Calculated properties

Task: estimate the HSE06 on r²SCAN geometries result for a Zn atom (bonded to 4 O; 3.65 Å from the defect) at an O vacancy holding one H (charge +1; as H on metal; the missing O was bonded to 1 Ga and 2 Zn; nearest metals Zn at 1.9 Å, Zn at 2.1 Å, Ga at 2.1 Å, Zn at 2.8 Å and In at 3.3 Å) in amorphous InGaZnO4 (remark: such values missed their lab check; a learned potential made the glass; includes a lasting rearrangement of the glass).
Answer: ⁶⁷Zn quadrupolar coupling constant C_Q -25.3 MHz